Formula, System, Functional, Remark, ⁶⁷Zn quadrupolar coupling constant C_Q [MHz]
amorphous InGaZnO₄ with a low mass density of 5.53 g cm⁻³, "Zn atom (bonded to 4 O; 3.04 Å from the defect) at interstitial H (charge -1; as a hydroxyl; nearest metals Ga at 2.4 Å, In at 2.6 Å, In at 2.8 Å, Ga at 2.8 Å and In at 2.8 Å)", HSE06 on r2SCAN geometries, "such values missed their lab check; a learned potential made the glass; the structure isn't a minimum in HSE06; metals trap two of the electrons, and in HSE06 such forms are almost never as stable as charge +1; includes a lasting rearrangement of the glass", -22.4